Simulation summary

the gas-phase ion-pair formation e⁻ + GaMe3(C2H4) → GaMe2(C2H4)⁺ + CH3⁻ + e⁻; PBE0-D3(BJ)//ωB97X-D3(BJ) (remark: not checked against measurements); thermochemical threshold energy at 0 K: 8.58 eV
the gas-phase ion-pair formation e⁻ + PO2Cl → POCl⁺ + O⁻ + e⁻; CCSD(T)//ωB97X-D3(BJ) (remark: not checked against measurements); thermochemical threshold energy at 0 K: 14.48 eV